Simulation summary

Calculations on La6NiRuIn2 in R-3 with r²SCAN yield a mean Bader charge (La) of 1.13 e, a mean Bader charge (Ni) of -1.38 e, a mean Bader charge (Ru) of -1.60 e and a mean Bader charge (In) of -1.88 e. With r²SCAN, we obtain for La5Si2BO13 in Pm, monoclinic a mean Bader charge (La) of 2.21 e, a mean Bader charge (Si) of 3.30 e, a mean Bader charge (B) of 2.41 e and a mean Bader charge (O) of -1.54 e. Calculations on Pu2Na2O7 in C2/m, monoclinic with r²SCAN+U yield a mean Bader charge (Na) of 0.91 e, a mean Bader charge (Pu) of 2.66 e and a mean Bader charge (O) of -1.02 e. Calculations on Al7Ga5 in C2/m, monoclinic with r²SCAN yield a mean Bader charge (Ga) of -0.49 e and a mean Bader charge (Al) of 0.35 e. With r²SCAN+rVV10, we obtain for VU3K3Se8 in R-3m, rhombohedral a mean Bader charge (K) of 0.81 e, a mean Bader charge (U) of 1.91 e, a mean Bader charge (V) of 1.29 e and a mean Bader charge (Se) of -1.18 e. With r²SCAN, we obtain for PdMg3Y in P2_1/m, monoclinic a mean Bader charge (Y) of 1.50 e, a mean Bader charge (Mg) of 0.71 e and a mean Bader charge (Pd) of -3.65 e. With r²SCAN, we obtain for Pt2Mg in C2/m, monoclinic a mean Bader charge (Mg) of 1.64 e and a mean Bader charge (Pt) of -0.82 e. Calculations on C22H36MnN6O12 in P-1 with r²SCAN+rVV10 yield a mean Bader charge (N) of -1.33 e, a mean Bader charge (H) of 0.17 e, a mean Bader charge (Mn) of 1.56 e, a mean Bader charge (C) of 0.70 e and a mean Bader charge (O) of -1.26 e.